formula; space group; case; method; remark; minimum first-shell coordination distance d_min of Au [Å]; longest center-to-vertex distance in the Au coordination polyhedron [Å]
AuInNi₄; No. 12; -; DFT (r2SCAN); -; 2.626; 2.742
AuO₂Rh; No. 166; +5.4% shear strain between [1-100] and [0001]; hybrid DFT (HSE06); doubtful: two programs disagree under PBEsol; 2.059; 2.059